Calculated properties

With r2SCAN on r2SCAN+rVV10 geometries, we obtain for a surface Ru atom (bonded to H and 9 Ru, and to Ge of the adsorbate; 0.1 Å above the adsorbate-free surface's top heavy atom; one of 3 alike) beside reacted GeH4 (split into GeH (on Ru) and 3 × H (on Ru)) on pristine Ru(0001) (coverage 0.99 × 10¹⁴ cm⁻²) (remark: other products may be lower) a Bader charge of Ru (ground state) of -0.06 e and a Bader charge of Ru (with the core hole, counting its charge) of -0.35 e.